DFT results

- Cd<sub>4</sub>S<sub>2</sub>SeTe (space group P3m1, No. 156), P3m1 configuration, 20% heteroatomic pairs: MACE-MPA-0 (machine-learned potential) configurational energy relative to the ordered P3m1 structure containing 40% unlike pairs -2.596 meV per atom